Calculated properties

Calculations on SrRu2Sn2 (space group No. 139) with HSE06 yield a DOS within ~0.2 eV of EF of 0.254 states/eV per atom.

With v2-sregTM, we obtain for Rh7In (space group No. 225) a DOS within ~0.2 eV of EF of 1.058 states/eV per atom.

With PBEsol, we obtain for Hf3CrN4 (space group R-3m) a DOS within ~0.2 eV of EF of 0.267 states/eV per atom, a spin polarisation near the Fermi level of -25.71 % and a maximum atom-resolved spin moment of 1.919 μ_B.

Calculations on Hf2CoPd3Ge3 (space group Amm2) (on the lattice of Ti2CoPd3Ge3) with r2SCAN yield a DOS within ~0.2 eV of EF of 0.411 states/eV per atom, a spin polarisation near the Fermi level of 8.63 % and a maximum atom-resolved spin moment of 1.358 μ_B.